{"compound": "AgZnGaAl2", "space_group": "I4mm", "method": "PBEsol", "remark": "without LO-TO splitting", "highest optical phonon frequency at Γ [1/cm]": 320}
{"compound": "chalcopyrite copper gallium selenide", "measured": "highest zone-centre phonon = 273 cm⁻¹ (chalcopyrite, single crystal, E mode, Raman)", "method": "r2SCAN", "remark": "without LO-TO splitting", "highest optical phonon frequency at Γ [1/cm]": 245}
{"compound": "ordered W0.125Mo0.875", "space_group": "I4/mmm, tetragonal", "method": "PBEsol", "remark": "without LO-TO splitting", "highest optical phonon frequency at Γ [1/cm]": 249}
{"compound": "Cd2Zn5S7", "space_group": "R3m, rhombohedral", "method": "Stillinger-Weber (force field)", "remark": "without LO-TO splitting", "highest optical phonon frequency at Γ [1/cm]": 460}
{"compound": "Cs4BeP2", "space_group": "R-3m, rhombohedral", "method": "HSE06", "remark": "without LO-TO splitting", "highest optical phonon frequency at Γ [1/cm]": 854}
{"compound": "CaPdAu6", "space_group": "I4/mmm, tetragonal", "method": "HSE06", "remark": "without LO-TO splitting", "highest optical phonon frequency at Γ [1/cm]": 236}
{"compound": "ZrSn2S6", "space_group": "C2/m, monoclinic", "method": "r2SCAN+D3(BJ)", "remark": "without LO-TO splitting", "highest optical phonon frequency at Γ [1/cm]": 341}
{"compound": "ZrSi2C3", "space_group": "Imm2, orthorhombic", "system": "-3.6% equibiaxial strain in (100)", "method": "PBEsol", "remark": "without LO-TO splitting", "highest optical phonon frequency at Γ [1/cm]": 848}
{"compound": "Mg2AsP7", "space_group": "P1", "system": "+2% biaxial strain in the (001) plane, other dimensions held", "method": "r2SCAN", "remark": "without LO-TO splitting", "highest optical phonon frequency at Γ [1/cm]": 470}
{"compound": "PtNi3O6", "space_group": "R3, rhombohedral", "method": "r2SCAN", "remark": "without LO-TO splitting", "highest optical phonon frequency at Γ [1/cm]": 631}
{"compound": "SnFe2I6", "space_group": "C2/m, monoclinic", "method": "r2SCAN+rVV10", "remark": "without LO-TO splitting", "highest optical phonon frequency at Γ [1/cm]": 170}
{"compound": "half-Heusler ZrRuTe", "method": "PBEsol", "remark": "without LO-TO splitting", "highest optical phonon frequency at Γ [1/cm]": 215}
{"compound": "SrMnGe", "space_group": "P4/nmm, tetragonal", "method": "SevenNet-0 (machine-learned potential)", "remark": "without LO-TO splitting", "highest optical phonon frequency at Γ [1/cm]": 251}
{"compound": "B3AlP3As", "space_group": "Amm2, orthorhombic", "system": "pressure: 4.5 GPa", "method": "PBEsol", "remark": "without LO-TO splitting", "highest optical phonon frequency at Γ [1/cm]": 706}
{"compound": "Al5P3Bi2", "space_group": "R3m, rhombohedral", "system": "using the Al5P3Sb2 cell parameters", "method": "r2SCAN", "remark": "without LO-TO splitting", "highest optical phonon frequency at Γ [1/cm]": 447}
{"compound": "LaBN2", "space_group": "R-3m, rhombohedral", "system": "-2.25% equibiaxial strain in (10-10)", "method": "r2SCAN", "remark": "without LO-TO splitting", "highest optical phonon frequency at Γ [1/cm]": 1738}
{"compound": "HfTiSn", "space_group": "I4mm, tetragonal", "method": "PET-OMat-S (machine-learned potential)", "remark": "without LO-TO splitting", "highest optical phonon frequency at Γ [1/cm]": 217}
{"compound": "CaPd3B", "space_group": "P4mm, tetragonal", "method": "PBEsol", "remark": "without LO-TO splitting", "highest optical phonon frequency at Γ [1/cm]": 532}
{"compound": "Au3Cu5", "space_group": "Cmmm, orthorhombic", "system": "pressure: 9 GPa", "method": "r2SCAN", "remark": "without LO-TO splitting", "highest optical phonon frequency at Γ [1/cm]": 233}
{"compound": "Ba3CaTe4", "space_group": "Cmmm", "system": "+2% biaxial strain in the (001) plane, other dimensions held", "method": "r2SCAN", "remark": "without LO-TO splitting", "highest optical phonon frequency at Γ [1/cm]": 147}
{"compound": "V3W5", "space_group": "Im-3m, cubic", "system": "+1.5% equibiaxial strain in (110)", "method": "PET-OMat-S (machine-learned potential)", "remark": "without LO-TO splitting", "highest optical phonon frequency at Γ [1/cm]": 289}
{"compound": "Cd2HgZnS4", "space_group": "R3m, rhombohedral", "system": "[1-100] axis strained uniaxially by +3%", "method": "Stillinger-Weber (force field)", "remark": "without LO-TO splitting", "highest optical phonon frequency at Γ [1/cm]": 438}
{"compound": "Y3IrNi2Al3", "space_group": "P-62m, hexagonal", "method": "PET-OMat-S (machine-learned potential)", "remark": "without LO-TO splitting", "highest optical phonon frequency at Γ [1/cm]": 300}
{"compound": "Pb2CdSnSe4", "space_group": "P2/m, monoclinic", "method": "PBEsol", "remark": "without LO-TO splitting", "highest optical phonon frequency at Γ [1/cm]": 148}